Compound	Symmetry	Case	Method	Defect formation energy [eV]
NaGeN	P6₃mc	neutral N vacancy defect, in the nitrogen-rich limit	r2SCAN	2.83